When an ordered monolayer of the amine C6H7N (R-NH2 → RNH2*, R = phenyl) on uncoated W2N(001) in the tetragonal β-Mo2N structure type (molecules packed at 3.64 per nm², 2 to a cell) is calculated with r²SCAN+rVV10 on rev-vdW-DF2 geometries (remark: this kind of calculation missed its lab check; such changes were mostly too negative; a ring has leant over, and binds through its carbons), the WF shift vs. uncoated substrate is -1.94 eV.
We ran BEEF-vdW on rev-vdW-DF2 geometries on an ordered monolayer of the phosphonic acid C6H7O3P (R-PO(OH)2 → RPO3* + H2, R = phenyl) on (111) face of bare iridium (molecules packed at 4.49 per nm², 2 to a cell) (remark: this kind of calculation missed its lab check; such changes were mostly too negative) and found that its WF shift vs. uncoated substrate is -1.81 eV.
When an ordered monolayer of the aminosilane C22H49NSi (O-H* + R-SiMe2(NMe2) → O-SiMe2R* + HNMe2, R = octadecyl) on hydroxylated wurtzite ZnO(0001), with 5.6 bridging OH per nm² (molecules packed at 2.22 per nm², 2 to a cell) is calculated with r²SCAN+rVV10 on rev-vdW-DF2 geometries (remark: this kind of calculation missed its lab check; the polar slab has an unscreened field; such changes were mostly too negative), the vacuum level shift ΔE_vac on coating, excluding band bending is 0.67 eV.
When an ordered monolayer of the sulfonic acid C10H5F17O3S (R-SO3H → RSO3* + H*, R = 1H,1H,2H,2H-perfluorodecyl, H* on a surface anion) on bare β-Ga2O3(010) (1.46 molecules per nm², 1 per cell) is calculated with optB88-vdW on rev-vdW-DF2 geometries (remark: this kind of calculation missed its lab check; such changes were mostly too negative), the vacuum level shift ΔE_vac on coating, excluding band bending is -0.19 eV.
When an ordered monolayer of the thiol C11H24S (R-SH → RS* + H*, R = undecyl, H* on a surface anion) on clean rutile TiO2 (110) surface (molecules packed at 5.23 per nm², 2 to a cell) is calculated with rev-vdW-DF2 (remark: this kind of calculation missed its lab check; sensitive to the slab's thickness; such changes were mostly too negative; not every molecule is bonded to the surface; protons moved, so the layer isn't quite the equation's product), the vacuum level shift ΔE_vac on coating, excluding band bending is -0.98 eV.
We ran rev-vdW-DF2 on an ordered monolayer of the carboxylic acid C19H38O2 (R-COOH → RCOO* + ½ H2, R = octadecyl) on bare Pd(111) (5.09 molecules per nm², 1 per cell) (remark: this kind of calculation missed its lab check; r2SCAN+rVV10's magnetism here may be an artefact; such changes were mostly too negative) and found that its WF shift vs. uncoated substrate is -1.40 eV.
We ran rev-vdW-DF2 on an ordered monolayer of the phosphonic acid C6H2F5O3P (R-PO(OH)2 → RPO3H* + H*, R = pentafluorophenyl, H* on a surface anion) on clean rutile SnO2 (110) surface (molecules packed at 1.86 per nm², 2 to a cell) (remark: this kind of calculation missed its lab check; sensitive to the slab's thickness; such changes were mostly too negative; protons moved, so the layer isn't quite the equation's product) and found that its vacuum level shift ΔE_vac on coating, excluding band bending is -0.04 eV.
We ran optB88-vdW on rev-vdW-DF2 geometries on an ordered monolayer of the phosphonic acid C6H7O3P (R-PO(OH)2 → RPO3H* + ½ H2, R = phenyl) on (110) face of bare copper (molecules packed at 3.72 per nm², 1 to a cell) (remark: this kind of calculation missed its lab check; such changes were mostly too negative; noisy by about 0.05 eV; a thicker slab binds a little more weakly) and found that its WF shift vs. uncoated substrate is -1.02 eV.